Calculated properties

formula, space group, case, method, remark, result
CaHg2, P6/mmm, "neutral Hg-on-Ca antisite defect, 36-atom supercell", DFT (r2SCAN), -, "near-Fermi-level density of states (DOS, window half-width ≈ 0.4 eV) 0.452 states/eV per atom"
V3C2, Cmcm, "substitutional Ti impurity at the vanadium site (4-fold site), 1-in-18 replacement", DFT (r2SCAN), -, "near-Fermi-level density of states (DOS, window half-width ≈ 0.4 eV) 0.462 states/eV per atom"
CaMnFeSi2, I-4m2, -, HISS, -, "near-Fermi-level density of states (DOS, window half-width ≈ 0.4 eV) 0.376 states/eV per atom; spin polarization P close to the Fermi level -5.50 %; maximum site-projected spin moment 3.761 Bohr magnetons"
BaBi4O6Br2, I4/mmm, -, HSE06+D3(BJ), doubtful, "near-Fermi-level density of states (DOS, window half-width ≈ 0.4 eV) 0.115 states/eV per atom"
Sn3AsTe2, P-1, "substitutional Se impurity at the Te site, 1-in-12 replacement", DFT (LDA), -, "near-Fermi-level density of states (DOS, window half-width ≈ 0.4 eV) 0.433 states/eV per atom"
TiAu4Zn3, P4/mmm, "neutral Au-on-Ti antisite, 32-atom cell", DFT-PBEsol, -, "near-Fermi-level density of states (DOS, window half-width ≈ 0.4 eV) 0.466 states/eV per atom"
ordered BaAg2Sn0.5Ge1.5, P-4m2, "neutral Ge self-interstitial, 30-atom supercell", DFT-PBEsol, -, "near-Fermi-level density of states (DOS, window half-width ≈ 0.4 eV) 0.393 states/eV per atom"
Hf4C2SbTe, P-6m2, "substitutional B impurity at the C site, 1-in-8 replacement", hybrid DFT (HSE06), -, "near-Fermi-level density of states (DOS, window half-width ≈ 0.4 eV) 0.280 states/eV per atom"
Ir3Pt, I4/mmm, -, DFT-PBEsol, -, "near-Fermi-level density of states (DOS, window half-width ≈ 0.4 eV) 1.095 states/eV per atom"
Hf3Zr4TaN8, R-3m, "substitutional Pb impurity at the Zr site (site 1 of 2), 1-in-8 replacement", OFR2, -, "near-Fermi-level density of states (DOS, window half-width ≈ 0.4 eV) 0.349 states/eV per atom"
Ta2Co, I4/mcm, "W substituting for Ta, 1 in 16", BEEF-vdW, -, "near-Fermi-level density of states (DOS, window half-width ≈ 0.4 eV) 0.942 states/eV per atom"
Ti5GeSb2, C2/c, -, HSEsol, -, "near-Fermi-level density of states (DOS, window half-width ≈ 0.4 eV) 0.546 states/eV per atom"